formula, symmetry, case, method, result
ZrV2Se4Te2, P3m1, ferromagnetic (10-10) sheets with alternating magnetization, mBEEF, D(E) averaged from about 0.4 eV below to about 0.4 eV above EF 0.534 states/eV per atom; highest spin moment of any atom 1.603 μB
BaSrCo4P8, P4/mmm, (001) in-plane biaxial strain of +2%, optB86b-vdW, "D(E) averaged from about 0.4 eV below to about 0.4 eV above EF 0.571 states/eV per atom; average in-plane normal stress (+ tensile, − compressive) 3.875 GPa"
Gd2Cu2S5, P42/m, -, HSE06, D(E) averaged from about 0.4 eV below to about 0.4 eV above EF 0.112 states/eV per atom; spin polarisation near the Fermi level 28.46 %; highest spin moment of any atom 7.008 μB
Pd2Pt7AuAg, Cm, (010) in-plane biaxial strain of -0.5%, r2SCAN-L, D(E) averaged from about 0.4 eV below to about 0.4 eV above EF 1.289 states/eV per atom